| Formula | Space group | System | Method | Remark | Result |
|---|---|---|---|---|---|
| Ta substituting for Ru at the Σ3 (111)[1-10] symmetric tilt grain boundary in CsCl-type RuAl | - | 1.62 solute atoms per nm² | PBEsol | not checked against measurements | segregation energy from the same sort of site in bulk RuAl (negative if bound) at the most stable site -0.51 eV |
| Be on Ti's site in amorphous TiN | - | mean over sites | RPBE on r2SCAN geometries | not checked against measurements; a learned potential made the glass; only 1 site gave a value; sites were chosen for an easy hop of the host's atom | hopping barrier to a neighbouring vacant Ti site 0.34 eV; ΔQ relative to Ti self-diffusion (ΔEm − Eb, vacancy mechanism, Eb > 0 for attraction) -0.51 eV |
| amorphous phase of InGaZnO₄ (270 K/ps quench) | - | O atom (bonded to 1 Ga and 3 Zn; 2.44 Å from the defect) at interstitial H (charge +1; as a hydroxyl; nearest metals Zn at 2.3 Å, Zn at 2.6 Å, In at 2.7 Å, Ga at 2.7 Å and Zn at 2.7 Å) | LAK on r2SCAN geometries | such values missed their lab check; a learned potential made the glass; the sign means little, as η is near 1 | ¹⁷O NMR quadrupolar coupling parameter C_Q -1.53 MHz |
| zinc blende Si₀.₅Ge₀.₅ | F4̄3m | interstitial vanadium, an ordered alloy, charge +2, spin 3/2, about Td symmetry, nucleus: Si with 4 Ge at 2.39 to 2.40 Å, 4.62 Å from the atom with the most spin, mean of 12 alike | r2SCAN on HSE06 geometries | the isotropic part lacks core polarization | isotropic hyperfine interaction with the ²⁹Si nucleus 0.04 MHz; b(²⁹Si) (A∥ = a + 2b) 0.17 MHz |
| amorphous In-Ga oxide (In:Ga = 3:1) | - | In atom (with a share of the trapped electrons; neighbours O at 2.06, 2.08, 2.20 and 2.24 Å; nearest metal In at 3.01 Å; 1.96 Å from the defect) at an O vacancy (charge 0; the missing O was bonded to 3 In and 1 Ga; nearest metals In at 1.7 Å, In at 2.0 Å, Ga at 2.4 Å, In at 2.7 Å and In at 3.6 Å) | r2SCAN ΔSCF | not checked against measurements; a learned potential made the glass | In 3d core-level binding energy shift relative to the In average in the defect-free film -0.38 eV |
| amorphous 5:1:6 indium-gallium-zinc oxide | - | O atom (bonded to 4 In; 3.99 Å from the defect) at interstitial H (charge +1; as a hydroxyl; nearest metals Zn at 2.4 Å, Ga at 2.5 Å, In at 2.7 Å, In at 2.7 Å and In at 3.0 Å) | r2SCAN | such values missed their lab check; a learned potential made the glass; includes a lasting rearrangement of the glass | ¹⁷O NMR quadrupolar coupling parameter C_Q 1.86 MHz; ηQ 0.49 |
| elementary step SiH₃Cl* → SiH₂Cl* + H* on NbSi₂(101̄2) (Si termination) with N(CH₃)₂ pre-adsorbed at 3.9 per nm² | - | surface cell area 1.53 nm² | harmonic transition-state theory on r2SCAN+rVV10//rev-vdW-DF2 | the same calculation in rev-vdW-DF2 missed its lab check on clean surfaces' barriers; an adsorbed state may be short-lived; the layer rearranges into a higher form than its reference, and a lower one may exist | log10 of the forward rate constant in s⁻¹ at 200 °C 10.1; log10 of the forward rate constant in s⁻¹ at 300 °C 10.2; log10 of the forward rate constant in s⁻¹ at 400 °C 10.3 |
| amorphous 4:1:1 indium-gallium-zinc oxide | - | In atom (bonded to 6 O; 2.97 Å from the defect) (the lower in coupling of 2 such) at interstitial H (charge -1; as a hydroxyl; nearest metals Zn at 2.4 Å, In at 2.5 Å, Zn at 2.7 Å, In at 2.8 Å and In at 3.0 Å) | HSE06 on r2SCAN geometries | such values missed their lab check, which had only other elements; a learned potential made the glass; it may ionize in a larger cell; metals trap two of the electrons, and in HSE06 such forms are almost never as stable as charge +1 | C_Q(¹¹⁵In) -163 MHz |
| adsorbate-free (1̄11) face of monoclinic-phase HfO₂ | - | band of the antisymmetric deformation of CH3 bonded to N (8 modes per cell) at the reacting site after the step SiMe2(NMe2)2 → SiMe2(NMe2)* + NMe2*, cell area 1.3 nm² | rev-vdW-DF2 | not checked against measurements; the product may have lower forms | out-of-plane IR intensity per cell 12 km/mol |
| ordered Hf₀.₅Zr₀.₅O₂ | Pc | Al_{Zr} defect, spin-polarized, total moment 2 μB at charge state +1 and 1 μB at charge state 0 | HSE06 | the same atoms are lower as another defect; such values missed their lab check | accepting-mode phonon energy ħΩ for charge state +1, along the +1/0 configuration coordinate 27 meV; relaxation energy in charge state 0, from the equilibrium geometry of charge state +1 1.31 eV; Huang–Rhys factor in charge state 0, starting from the geometry of charge state +1 37; accepting-mode phonon energy ħΩ for charge state 0, along the +1/0 configuration coordinate 31 meV; spectral width of the emission at T = 0 K (e⁻ capture, initial q = +1) 0.54 eV |
| non-crystalline Si₃N₄ with surface concentrations [NH₂] = 4.3 nm⁻² and [NH] = 4.3 nm⁻² | - | etch step (*N)SiF3 + HF(g) + NH3(g) → *NH + NH3(g) + SiF4(g) (HF breaking the last Si-N back bond, with NH3 as the proton's relay; once the site has reacted with 2 HF), initial d(Si-F) = 1.58, 1.58, 1.58 Å and d(Si-N) = 1.67 Å at the reacting Si, 1.67 Å bond broken, cell area 1.16 nm² | HSE06-D3(BJ)//r2SCAN+rVV10 | not checked against measurements; its edge-sharing tetrahedra may be unusually reactive; one patch of a glass that a learned potential made; one site of one small amorphous model; the surface is metastable, as it has a lower form | ΔE (separated reactants → separated products) 0.03 eV; reaction energy from separated reactants to adsorbed products -0.70 eV; total desorption energy of the two gaseous products 0.74 eV |
| Ta₄N₅ | I4/m | migration of the molybdenum interstitial | r2SCAN | not checked against measurements | migration energy for three-dimensional diffusion 4.83 eV; solution energy at the highest saddle point, relative to bulk Mo 6.87 eV |
| diamond (carbon) | - | Sn_{C}–Mg_{C} pair, charge +1, spin 1/2, about Cs symmetry, nucleus: C with 3 C at 1.49 to 1.61 Å, 1 Mg at 1.85 Å and 1 Sn at 2.31 Å, 3.09 Å from the atom with the most spin | HSE06 | - | smallest-magnitude principal value of the ¹³C hyperfine tensor -9.79 MHz; ¹³C hyperfine principal value A2 (intermediate in magnitude) -10.3 MHz; largest-magnitude principal component of the carbon-13 HFC tensor -14.9 MHz; core contribution to A_iso(¹³C) 1.61 MHz |
| 4H-silicon carbide | - | Sc_{Si}–Mg_{Si} pair, 4H polytype, charge +1, spin 2, on the hexagonal site of Si and the quasi-cubic site of Si, about Cs symmetry, nucleus: Mg with 4 C at 2.09 to 2.15 Å, part of the defect, 5.08 Å from the atom with the most spin | DD-PBE0 on HSE06 geometries | the ground state is unsure; the isotropic part lacks core polarization | isotropic hyperfine constant a(²⁵Mg) 5.80 MHz; axial component b of the ²⁵Mg hyperfine tensor (A∥ = A_iso + 2b) 0.26 MHz |
| monoclinic zirconium oxide | - | H_{O} defect, O_3c site, defect charge -1, N_def = 1×10²⁰ cm⁻³, scattering by carriers omitted, directional average | r2SCAN + T-matrix and Boltzmann transport | this method missed its lab check on dopants that give free carriers; the defect's scattering is probably a little low; the change in the bonds probably reaches beyond the atoms calculated; the host's anharmonic force constants fit less well than usual; sensitive to a small gap between the defect's levels | 300 K lattice thermal conductivity with phonon MFPs boundary-limited to 20 nm 4.61 W/m·K; 300 K lattice thermal conductivity with phonon MFPs boundary-limited to 100 nm 6.55 W/m·K; 300 K lattice thermal conductivity with phonon MFPs boundary-limited to 1000 nm 8.49 W/m·K |
| Q³ α-cristobalite SiO₂(101) surface (4.9 SiOH nm⁻²) | - | band of the bend of OH bonded to Si (mixed with the Si-O stretch of OH bonded to Si; the higher in wavenumber of 2 such; one mode per cell) at the reacting site before the step O-HfCl3* + HCOOH → O-HfCl2(O2CH)* + HCl (earlier: HfCl4 binds at O-H and loses Cl as HCl), cell area 1.6 nm² | r2SCAN+rVV10 | such values missed their lab check in r2SCAN+rVV10 | ν̃_harm 912 cm-1 |